Computed values

wurtzite GaN (P63mc), interstitial Rh, charge +1, spin 1, about C3v symmetry, nucleus: Rh with 6 N at 2.22 to 2.43 Å and 6 Ga at 2.29 to 2.61 Å, part of the defect and with the most spin; HSE06 (remark: transition-metal guests' couplings missed their lab check; the orbital term is left out, and may be large); principal component of the ¹⁰³Rh A tensor smallest in absolute value 55.5 MHz; middle-magnitude eigenvalue of the ¹⁰³Rh hyperfine tensor A 55.5 MHz; largest-magnitude principal value of the ¹⁰³Rh hyperfine tensor 62.1 MHz; core-polarization part of the isotropic ¹⁰³Rh hyperfine coupling 14.2 MHz